Computed values

With r2SCAN+rVV10, we obtain for MgCdTe2 (Pm) (at 300 K) a frequency below which phonons contribute 50% of κL in 100 nm grains of 29 cm^-1 and a frequency below which phonons contribute 90% of κL in 100 nm grains of 69 cm^-1.
With DFT (r2SCAN), we obtain for monoclinic NaBiO2 (C2/c) a mean Na on-site force constant of 43 N/m, a mean Bi on-site force constant of 257 N/m and a mean O on-site force constant of 127 N/m.
Calculations on the In 3d core level of In6WO12 (R-3) (reference: indium, in space group 139) with DFT (r2SCAN) yield a BE relative to the VBM of 442.39 eV, a core-level binding energy shift of -1.51 eV, an initial-state core-level shift of -3.14 eV and a screening contribution to the core-level shift of 1.63 eV.
Calculations on 2H-SiC (P63mc) (calculated at 300 K) with DFT (r2SCAN) yield a wavenumber below which vibrational modes carry 50% of the heat current of 166 cm^-1 and a wavenumber below which vibrational modes carry 90% of the heat current of 364 cm^-1.